Hf5TaRu4 intermetallic in P4/mmm, no. 123 by r²SCAN → absorption of a small sphere in water (400 to 700 nm) 13 μm²/μm³, absorption of a small sphere in water (700 to 1350 nm) 4.7 μm²/μm³
Ba3Au2Bi4 in C2/m by r2SCAN+rVV10 → absorption of a small sphere in water (400 to 700 nm) 16 μm²/μm³, absorption of a small sphere in water (700 to 1350 nm) 5.0 μm²/μm³
FeCo5 in P-62m by r²SCAN → absorption of a small sphere in water (400 to 700 nm) 10 μm²/μm³, absorption of a small sphere in water (700 to 1350 nm) 4.7 μm²/μm³
palladium bismuth arsenide Pd5BiAs in P4/mmm, no. 123 by r²SCAN → absorption of a small sphere in water (400 to 700 nm) 17 μm²/μm³, absorption of a small sphere in water (700 to 1350 nm) 5.1 μm²/μm³
Sc3Rh2Au in P4/mmm by r²SCAN → absorption of a small sphere in water (400 to 700 nm) 24 μm²/μm³, absorption of a small sphere in water (700 to 1350 nm) 6.3 μm²/μm³
lithium palladium boride Li2Pd3B in P4_332, no. 212 by r²SCAN → absorption of a small sphere in water (400 to 700 nm) 19 μm²/μm³, absorption of a small sphere in water (700 to 1350 nm) 5.9 μm²/μm³
lanthanum cobalt silicide LaCo2Si in P6_3/mmc, no. 194 by r²SCAN → absorption of a small sphere in water (400 to 700 nm) 20 μm²/μm³, absorption of a small sphere in water (700 to 1350 nm) 6.4 μm²/μm³
BaPd4P2 in P42/mnm by r²SCAN → absorption of a small sphere in water (400 to 700 nm) 19 μm²/μm³, absorption of a small sphere in water (700 to 1350 nm) 7.7 μm²/μm³
yttrium bismuth tungsten oxide YBi2WO8 in Cmmm, no. 65 by r²SCAN → absorption of a small sphere in water (400 to 700 nm) 8.6 μm²/μm³, absorption of a small sphere in water (700 to 1350 nm) 1.6 μm²/μm³
LaPd4Pt2 intermetallic in I4/mmm, no. 139 by r²SCAN → absorption of a small sphere in water (400 to 700 nm) 16 μm²/μm³, absorption of a small sphere in water (700 to 1350 nm) 5.9 μm²/μm³
radium silver selenide RaAg6Se4 in I4/mmm, no. 139 by r²SCAN → absorption of a small sphere in water (400 to 700 nm) 9.3 μm²/μm³, absorption of a small sphere in water (700 to 1350 nm) 3.2 μm²/μm³
BaAgGaSn2 intermetallic in I-4m2, no. 119 by r²SCAN → absorption of a small sphere in water (400 to 700 nm) 14 μm²/μm³, absorption of a small sphere in water (700 to 1350 nm) 5.7 μm²/μm³